DFT results

According to HSE06, double perovskite NaLa2TaO6 has a computed E_gap of 5.70 eV.
According to r2SCAN+rVV10, Y3AlC [Pm-3m] has a ΔEf of -0.54 eV/atom.
At the r2SCAN level, L12 LaTl3 [Pm-3m] shows a cell volume per atom of 28.8 A^3/atom.
According to an optimally tuned hybrid (PBE-based), rhombohedral CaHgO2 [No. 166] has an optimally tuned short-range exact-exchange fraction of 24.7 % and a spread of the Wannier function used for tuning of 1.04 Å².
According to r2SCAN+rVV10, orthorhombic BeAlF5 [No. 36] has a crystallographic density Dx of 2.60 g/cc, an energy relative to the most stable decomposition products of 18 meV/atom and a cohesive energy Ec of 5.45 eV/atom.
According to r2SCAN, trigonal Ca5MgTi6O18 [No. 143] has a cell volume per atom of 11.8 A^3/atom.
According to r2SCAN+D4, rhombohedral SbCO2I3 [No. 155] has a ΔEf of -0.67 eV/atom.
At the r2SCAN+rVV10 level, beta-zirconium nitride iodide shows a ΔEf of -1.65 eV/atom.
At the r2SCAN level, tetragonal Y2MgZn2 [No. 139] shows a ΔEf of -0.16 eV/atom.
At the r2SCAN with spin-orbit coupling level, tetragonal KAgBi3 [No. 107] shows an average spin splitting at the Fermi level (r2SCAN) of 270 meV.
At the r2SCAN level, hexagonal Y4GaAlSi6 [No. 187] shows a logarithmic average phonon frequency ω_log in r2SCAN of 15.2 meV, a λL (clean limit, r2SCAN) of 55 nm, an intrinsic coherence length ξ0 from r²SCAN of 56 nm, a relative spread of the superconducting gap Δk across the Fermi surface in r2SCAN of 32 % and a twice the first moment of the Eliashberg function α²F(ω) in r2SCAN of 464 meV².
According to r2SCAN+D4, monoclinic GaAlF4 [No. 11] has a ΔEf of -3.13 eV/atom.
According to r2SCAN, anti-CdI2-type tantalum hemicarbide has a crystallographic density Dx of 14.99 g/cc, a cohesive energy Ec of 8.54 eV/atom and a DOS(EF) of 0.21 per eV per atom. Experiment gives Ta2C (P-3m1) a density of 15.1 g/cm³ (298 K). Experiment gives Ta2C (hexagonal) a cohesive energy of 8.58 eV per atom (atomization energy from thermochemical data at 298 K).
According to r2SCAN+rVV10, tetragonal BaZnSbP [No. 129] has a ΔEf of -0.83 eV/atom.
According to r2SCAN, Ge3F8 [C2/m] has a crystallographic density Dx of 3.90 g/cc, an energy relative to the most stable decomposition products of 12 meV/atom and a cohesive energy Ec of 4.07 eV/atom.
At the HSE06 level, orthorhombic MgB2C2 [No. 60] shows a computed minimum direct energy gap of 1.80 eV.